Simulation summary

At the r²SCAN with HSE06 band edges + a polaron self-interaction correction level, the point defect K_Ga in ZnInGaO4 (space group R3m) (remark: the host's gap may be too narrow) shows a trap level E_t − E_v (1−/2−) of 1.70 eV and a trap depth E_c − E_t (1−/2−) of 1.33 eV.
According to hybrid DFT (HSE06), Rh on Si's site in zinc-blende SiGe (space group F-43m) (an ordered alloy, net spin 1 μB at charge 0 and 0 μB at charge -1) (remark: the same atoms are lower as another defect) has a trap level E_t − E_v (0/1−) of 0.76 eV and a trap depth E_c − E_t (0/1−) of 0.33 eV.
At the DD-RSH-CAM level, the point defect Si_O in ordered Hf0.5Zr0.5O2 (space group Cmmm) (4g site, 1 × Hf + 2 × Zr at avg. 2.10 Å) (remark: a charge may not be stable) shows a trap level E_t − E_v (2−/3−) of 5.55 eV, a trap depth E_c − E_t (2−/3−) of 0.90 eV, a trap level E_t − E_v (3−/4−) of 5.73 eV and a trap depth E_c − E_t (3−/4−) of 0.72 eV.
At the rev-vdW-DF2 level, substitutional defect La_W in an unsupported 2H-WS2 sheet one monolayer thick (remark: such values missed their lab check) shows a trap level E_t − E_v (1−/2−) of 1.84 eV, a trap depth E_c − E_t (1−/2−) of 0.03 eV and a (-1/-2) charge transition level relative to the vacuum level of -4.09 eV.
According to hybrid DFT (HSE06), the point defect Te_O in monoclinic ZrO2 (O sublattice position coordinated by 3 Zr atoms, mean separation 2.09 Å, total spin magnetization 0 μB (charge state +8), 1 μB (charge state +7)) (remark: it has rearranged away from the named sites; one charge is never the lowest (negative U); an unsure charge correction) has a trap level E_t − E_v (8+/7+) of 1.80 eV and a trap depth E_c − E_t (8+/7+) of 3.48 eV.
At the r²SCAN+rVV10+SOC level, the Ge vacancy in free-standing puckered monolayer GeS (remark: one charge is never the lowest in HSE06 (negative U); such values missed their lab check) shows a trap level E_t − E_v (0/1−) of 1.24 eV, a trap depth E_c − E_t (0/1−) of 0.71 eV, a (0/-1) charge transition level relative to the vacuum level of -4.09 eV, a trap level E_t − E_v (1−/2−) of 1.43 eV, a trap depth E_c − E_t (1−/2−) of 0.53 eV and a (-1/-2) charge transition level relative to the vacuum level of -3.91 eV.
According to r²SCAN+rVV10 with HSE06 band edges, the point defect P_Mo in 2H-MoS2 (remark: this method missed its lab check) has a trap level E_t − E_v (0/1−) of 0.42 eV and a trap depth E_c − E_t (0/1−) of 1.06 eV.
At the DD-r²SCAN level, As on Si's site next to interstitial F in 4H-SiC (space group P63mc) (in its lowest form at each charge) (remark: the pair may not be bound; not checked against measurements) shows a trap level E_t − E_v (2+/0) of 0.59 eV, a pressure coefficient of the (+2/0) transition level relative to the valence band maximum of -5 meV/GPa and a ∂(E_CBM − ε(+2/0))/∂P of 8 meV/GPa.